We ran r2SCAN on tetragonal Mg₅HgGa₂ (I4/mcm) and found that its ρ is 4.68 g/cm^3, its atomisation energy per atom is 1.96 eV/atom and its N(E_F) is 0.361 per eV per atom.

We ran r2SCAN on hexagonal W₂OsN (P6₃/mmc) and found that its ρ is 18.90 g/cm^3, its energy relative to competing phases is 16 meV/atom, its atomisation energy per atom is 7.49 eV/atom and its N(E_F) is 0.30 per eV per atom.

We ran optB86b-vdW on rhombohedral Nb₃As₂Te₂ (R-3m) and found that its ρ is 7.62 g/cm^3, its energy relative to competing phases is 47 meV/atom and its N(E_F) is 0.62 per eV per atom.

We ran r2SCAN+U on trigonal Ni₂Cr₂Ge₂O₉ (P-3c1) and found that its ρ is 5.84 g/cm^3.